A sheet of Li₂PtBr₆ in P3̄1m, no. 162 (3-layer slab) was studied in r²SCAN+D3(BJ), where its cleavage energy Ecl equals 0.20 J/m2.